DFT results

We ran r2SCAN+rVV10 on LuMgTiH$_7$ (R$\bar{3}$m) and found that its volume is 8 A^3/atom.

We ran r2SCAN+U on CaSmNiFeO$_6$ (R3) and found that its volume is 11 A^3/atom.